{"formula": "Y₂AlTe", "sg": "#63", "xc": "r²SCAN+rVV10", "crystal density [g/cm³]": 5.10, "formation energy ΔEcp relative to the most competing phases [meV atom⁻¹]": -19, "energy of cohesion [eV atom⁻¹]": 4.80, "electronic DOS g(EF) [per eV per atom]": 0.60}
{"formula": "Bi₅Ga₂O₁₂", "sg": "#12", "xc": "r2SCAN", "crystal density [g/cm³]": 8.91, "formation energy ΔEcp relative to the most competing phases [meV atom⁻¹]": 61, "energy of cohesion [eV atom⁻¹]": 4.05, "electronic DOS g(EF) [per eV per atom]": 0.33}
{"formula": "orthoferrite SmFeO₃", "sg": "#62", "observed": "density = 7.239 g/cm³ (single crystal, X-ray density, X-ray diffraction)", "xc": "r²SCAN+U", "crystal density [g/cm³]": 7.22, "formation energy ΔEcp relative to the most competing phases [meV atom⁻¹]": -27}
{"formula": "HfMoN₂", "sg": "#62", "xc": "r2SCAN", "crystal density [g/cm³]": 11.59, "formation energy ΔEcp relative to the most competing phases [meV atom⁻¹]": 15, "energy of cohesion [eV atom⁻¹]": 6.65, "electronic DOS g(EF) [per eV per atom]": 0.25}
{"formula": "TiWB", "sg": "#63", "xc": "r2SCAN", "crystal density [g/cm³]": 10.96, "formation energy ΔEcp relative to the most competing phases [meV atom⁻¹]": 6, "energy of cohesion [eV atom⁻¹]": 6.88, "electronic DOS g(EF) [per eV per atom]": 0.45}
{"formula": "Zn3BeTe4", "sg": "I-42m", "xc": "r²SCAN+rVV10", "crystal density [g/cm³]": 5.59, "formation energy ΔEcp relative to the most competing phases [meV atom⁻¹]": 6, "energy of cohesion [eV atom⁻¹]": 2.88}
{"formula": "V5Ge3B", "sg": "P63/mcm", "xc": "r2SCAN", "crystal density [g/cm³]": 7.01, "formation energy ΔEcp relative to the most competing phases [meV atom⁻¹]": 9, "energy of cohesion [eV atom⁻¹]": 5.08, "electronic DOS g(EF) [per eV per atom]": 0.46}
{"formula": "Hf₂Ti₃Ga₄", "sg": "#63", "xc": "r2SCAN", "crystal density [g/cm³]": 8.37, "formation energy ΔEcp relative to the most competing phases [meV atom⁻¹]": 60, "energy of cohesion [eV atom⁻¹]": 4.74, "electronic DOS g(EF) [per eV per atom]": 0.60}
{"formula": "Pd₆Si", "sg": "#15", "case": "without spin polarization", "xc": "r2SCAN", "crystal density [g/cm³]": 10.62, "energy of cohesion [eV atom⁻¹]": 4.51, "electronic DOS g(EF) [per eV per atom]": 0.484}
{"formula": "Fe₄Ge", "sg": "#87", "xc": "r2SCAN", "crystal density [g/cm³]": 8.09, "formation energy ΔEcp relative to the most competing phases [meV atom⁻¹]": 36, "energy of cohesion [eV atom⁻¹]": 4.54, "electronic DOS g(EF) [per eV per atom]": 0.54}
{"formula": "Ge₂AsTe₆", "sg": "#15", "xc": "r²SCAN+rVV10", "crystal density [g/cm³]": 6.40, "formation energy ΔEcp relative to the most competing phases [meV atom⁻¹]": 96, "energy of cohesion [eV atom⁻¹]": 2.85, "electronic DOS g(EF) [per eV per atom]": 0.42}
{"formula": "TmFe2Al", "sg": "Pmma", "xc": "r2SCAN", "crystal density [g/cm³]": 7.63, "formation energy ΔEcp relative to the most competing phases [meV atom⁻¹]": 2, "electronic DOS g(EF) [per eV per atom]": 0.50}
{"formula": "CeRuGa₂", "sg": "#63", "xc": "r2SCAN", "crystal density [g/cm³]": 8.54, "formation energy ΔEcp relative to the most competing phases [meV atom⁻¹]": 5, "energy of cohesion [eV atom⁻¹]": 4.65, "electronic DOS g(EF) [per eV per atom]": 0.51}
{"formula": "Bi₃OSe₃", "sg": "#176", "xc": "r²SCAN+rVV10", "crystal density [g/cm³]": 7.46, "formation energy ΔEcp relative to the most competing phases [meV atom⁻¹]": 122, "energy of cohesion [eV atom⁻¹]": 3.19, "electronic DOS g(EF) [per eV per atom]": 0.21}
{"formula": "ZnNi2O4", "sg": "I41/a", "xc": "r²SCAN+U", "crystal density [g/cm³]": 5.95, "formation energy ΔEcp relative to the most competing phases [meV atom⁻¹]": -20}
{"formula": "Ta₅Mo₄Mn", "sg": "#123", "xc": "r2SCAN", "crystal density [g/cm³]": 13.79, "formation energy ΔEcp relative to the most competing phases [meV atom⁻¹]": 27, "energy of cohesion [eV atom⁻¹]": 6.71, "electronic DOS g(EF) [per eV per atom]": 0.52}
{"formula": "BaV2N4", "sg": "P-31m", "xc": "r2SCAN", "crystal density [g/cm³]": 4.47, "formation energy ΔEcp relative to the most competing phases [meV atom⁻¹]": -53, "energy of cohesion [eV atom⁻¹]": 5.55}
{"formula": "Ru₆₃Cu", "sg": "#42", "xc": "PBEsol", "crystal density [g/cm³]": 12.55, "formation energy ΔEcp relative to the most competing phases [meV atom⁻¹]": 17, "electronic DOS g(EF) [per eV per atom]": 0.79}
{"formula": "Ca2Pt3Sn5", "sg": "Pnma", "xc": "r2SCAN", "crystal density [g/cm³]": 9.49, "formation energy ΔEcp relative to the most competing phases [meV atom⁻¹]": -35, "energy of cohesion [eV atom⁻¹]": 4.52, "electronic DOS g(EF) [per eV per atom]": 0.26}
{"formula": "LiV₄₀C₁₆", "sg": "#1", "case": "without spin polarization", "xc": "r2SCAN", "crystal density [g/cm³]": 6.15, "energy of cohesion [eV atom⁻¹]": 5.83, "electronic DOS g(EF) [per eV per atom]": 0.526}
{"formula": "Cu₁₅ZnAl₄", "sg": "#123", "xc": "r2SCAN", "crystal density [g/cm³]": 7.77, "formation energy ΔEcp relative to the most competing phases [meV atom⁻¹]": 8, "energy of cohesion [eV atom⁻¹]": 3.88, "electronic DOS g(EF) [per eV per atom]": 0.28}
{"formula": "CoTaTe3", "sg": "P21/m", "xc": "r2SCAN", "crystal density [g/cm³]": 7.56, "formation energy ΔEcp relative to the most competing phases [meV atom⁻¹]": 30, "energy of cohesion [eV atom⁻¹]": 4.21, "electronic DOS g(EF) [per eV per atom]": 0.29}
{"formula": "YMo₁₆O₄₄", "sg": "#148", "xc": "r2SCAN", "crystal density [g/cm³]": 4.14, "formation energy ΔEcp relative to the most competing phases [meV atom⁻¹]": -6, "energy of cohesion [eV atom⁻¹]": 5.80, "electronic DOS g(EF) [per eV per atom]": 0.16}
{"formula": "Ti3SiN", "sg": "P4/mmm", "xc": "r2SCAN", "crystal density [g/cm³]": 4.59, "formation energy ΔEcp relative to the most competing phases [meV atom⁻¹]": 264, "energy of cohesion [eV atom⁻¹]": 5.73, "electronic DOS g(EF) [per eV per atom]": 0.72}
{"formula": "wolframite-type MgWO₄", "sg": "#13", "observed": "density = 6.89 g/cm³", "xc": "r2SCAN", "crystal density [g/cm³]": 6.89, "formation energy ΔEcp relative to the most competing phases [meV atom⁻¹]": -99, "energy of cohesion [eV atom⁻¹]": 6.16}
{"formula": "SrBe₂N₂", "sg": "#140", "xc": "r2SCAN", "crystal density [g/cm³]": 3.75, "formation energy ΔEcp relative to the most competing phases [meV atom⁻¹]": -122, "energy of cohesion [eV atom⁻¹]": 5.02}
{"formula": "ScSbTe3", "sg": "R3m", "xc": "r²SCAN+rVV10", "crystal density [g/cm³]": 5.86, "formation energy ΔEcp relative to the most competing phases [meV atom⁻¹]": 18, "energy of cohesion [eV atom⁻¹]": 3.67}
{"formula": "SrCe₂Cu₄Ge₄", "sg": "#71", "xc": "r²SCAN+rVV10", "crystal density [g/cm³]": 7.01, "formation energy ΔEcp relative to the most competing phases [meV atom⁻¹]": 24, "energy of cohesion [eV atom⁻¹]": 4.51, "electronic DOS g(EF) [per eV per atom]": 0.50}
{"formula": "Zr₅Al₃C", "sg": "#193", "xc": "PBEsol", "crystal density [g/cm³]": 5.58, "formation energy ΔEcp relative to the most competing phases [meV atom⁻¹]": 41, "electronic DOS g(EF) [per eV per atom]": 0.61}
{"formula": "LiZr₈Nb₇C₁₆", "sg": "#2", "xc": "r2SCAN", "crystal density [g/cm³]": 6.78, "formation energy ΔEcp relative to the most competing phases [meV atom⁻¹]": 72, "energy of cohesion [eV atom⁻¹]": 7.42, "electronic DOS g(EF) [per eV per atom]": 0.23}
{"formula": "TaCo₄Ni₁₅", "sg": "#123", "xc": "r2SCAN", "crystal density [g/cm³]": 9.83, "formation energy ΔEcp relative to the most competing phases [meV atom⁻¹]": 39, "energy of cohesion [eV atom⁻¹]": 4.87, "electronic DOS g(EF) [per eV per atom]": 1.08}
{"formula": "In₂SnS", "sg": "#122", "xc": "r²SCAN+rVV10", "crystal density [g/cm³]": 5.16, "formation energy ΔEcp relative to the most competing phases [meV atom⁻¹]": 80, "energy of cohesion [eV atom⁻¹]": 3.22}